{"compound": "tetragonal Li2ScSbO", "space_group": "#123", "method": "r²SCAN", "imaginary part of the interband dielectric function at 0.5 eV": 11, "imaginary part of the interband dielectric function at 0.75 eV": 8.0, "imaginary part of the interband dielectric function at 1 eV": 7.1, "imaginary part of the interband dielectric function at 1.25 eV": 6.6, "imaginary part of the interband dielectric function at 1.5 eV": 6.6, "imaginary part of the interband dielectric function at 2 eV": 7.5}
{"compound": "In2AsP", "space_group": "P-4m2", "method": "r2SCAN+rVV10", "abs(CQ) for As [MHz]": 9.99, "highest nuclear quadrupole resonance frequency of arsenic [MHz]": 4.99, "Vzz at the P nucleus [×10²¹ V/m²]": -0.59, "EFG asymmetry parameter η at the P site": 0.00}
{"compound": "rhombohedral Nd5Pm3N8", "space_group": "#166", "method": "r²SCAN", "nearest-neighbour bond length d(Pm–N) [Å]": 2.56, "nearest-neighbour bond length d(Nd–N) [Å]": 2.57}
{"compound": "hexagonal La2Co2Te", "space_group": "#194", "method": "r²SCAN", "log-log slope of magnetic moment versus volume": 1.27, "incompressibility K [GPa]": 67.8}